First-principles data

crystal & space group & case & method & remark & result \\
\hline
Mg2CdSc6In3 & C2/m & - & HSE06 hybrid DFT & - & bulk modulus K 66 GPa \\
orthorhombic Zn$_{3}$Sc$_{2}$Si & Fmmm, #69 & - & rev-vdW-DF2 & - & DOS within ~0.4 eV of E$_{F}$ 0.560 states/eV per atom \\
trigonal Zr$_{4}$S$_{7}$Se & P3m1, #156 & Zr-site Ta (site 2 of 4), 1 of 12 replaced & r2SCAN+D3(BJ) & doubtful: the moment doesn't fit the electron count, so bands are partly filled on this k-mesh & net spin magnetization integrated over the cell 0.601 μB; largest local spin magnetic moment μ$_{spin}$ 0.186 μB \\
Cs4RhO4 & I4/m & N substituting for O, 1 in 16 & HSE06 hybrid DFT & not the ground state & ΔE$_{sub}$ 4.12 eV \\
tetragonal AlRu$_{4}$Ti$_{5}$(110) slab & P4/mmm, #123 & 4.3-Å-thick slab & PBEsol+DMFT & - & largest long-lived d-shell local moment in the paramagnetic state 0.175 μB; largest equal-time local magnetic moment of any d shell 1.608 μB; quasiparticle mass renormalization 1.156 \\
La5PSe4 & I4/mmm & - & DFT (PBEsol) & - & DOS within ~0.4 eV of E$_{F}$ 0.526 states/eV per atom \\
tetragonal GaIr$_{2}$TiLa & I-4m2, #119 & - & DFT (PBEsol) & - & cell volume per atom 18.8 A^3/atom \\
hexagonal GaYO$_{3}$ & P6$_{3}$cm, #185 & Ga-site Be, 1 of 6 replaced & DFT (PBEsol) & - & net spin magnetization integrated over the cell 1 μB; largest local spin magnetic moment μ$_{spin}$ 0.232 μB \\
ScHfSn & P4/nmm & (100) surface, 6.3 Å film & HISS & - & calculated band-gap energy 0.00 eV \\
rhombohedral Fe$_{3}$Mg$_{2}$P & R-3m, #166 & - & HISS & not the ground state & DOS within ~0.4 eV of E$_{F}$ 0.370 states/eV per atom; spin polarisation in the vicinity of the Fermi level -29.11 %; largest local spin magnetic moment μ$_{spin}$ 3.027 μB \\
Ti2Ni2GeSi & Pmc21 & - & r2SCAN+rVV10 & - & DOS within ~0.4 eV of E$_{F}$ 0.477 states/eV per atom \\
monoclinic Zr$_{2}$Zn$_{2}$Ag$_{3}$CuSe$_{8}$ & C2, #5 & - & PET-OMat-S (machine-learned potential) & - & bulk modulus K 49 GPa \\